A (010) slab of SrLa7 intermetallic in Immm (thickness t = 11.4 Å) was studied in vdW-DF2 (remark: doubtful: it includes the strain energy of another functional's geometry), where its surface formation energy equals 0.89 J/m^2.
A (110) slab of TiMo2Al intermetallic in F-43m (thickness t = 4.4 Å) was studied in HSE06 (remark: doubtful: it includes the strain energy of another functional's geometry), where its surface formation energy equals 2.31 J/m^2.
A (110) slab of Ga2Si2O7 in C2/m (thickness t = 14.5 Å) was studied in TM (remark: doubtful: it includes the strain energy of another functional's geometry), where its surface formation energy equals 0.78 J/m^2.
A (0001) slab of rhodium palladium arsenide (RhPd3As8) in R-3 (thickness t = 3.5 Å) was studied in PBEsol, where its surface formation energy equals 0.81 J/m^2.
Within PBEsol, a (100) slab of palladium silver fluoride (PdAgF4) in C2/m (thickness t = 7.1 Å) is found to have a surface formation energy of 0.14 J/m^2.
Within PET-MAD-S 1.6 (machine-learned potential), a (10-10) slab of Hf4CN3 in P-3m1 (thickness t = 5.5 Å) is found to have a surface formation energy of 2.59 J/m^2.
A (11-20) slab of SrCaAu2Ga2 intermetallic in P-3m1 (thickness t = 9.1 Å) was studied in vdW-DF3-opt2 (remark: doubtful: it includes the strain energy of another functional's geometry), where its surface formation energy equals 0.99 J/m^2.
Within HISS, a (0001) slab of Au2Ga2Sn intermetallic in P63/mmc (thickness t = 12.8 Å) (remark: doubtful: it includes the strain energy of another functional's geometry) is found to have a surface formation energy of 0.88 J/m^2.